Calculated properties

DyZnGa in #187
functional: r2SCAN meta-GGA
modulus of rigidity: 65 GPa
elastic modulus (E): 155 GPa

VMnRuOs in F-43m
functional: r2SCAN meta-GGA
magnetic moment per atom: 1.0 Bohr magnetons per atom